DFT results

BeO2H2 (P41212, tetragonal) by DFT-r2SCAN -> electron density of states mass 0.52 m_e, effective density of conduction states at 300 K 9.5e+18 per cm³, distance to the next conduction band 3.28 eV, hole mass 7.1 m_e, hole density of states mass 18 m_e, effective density of valence states at 300 K 1.9e+21 per cm³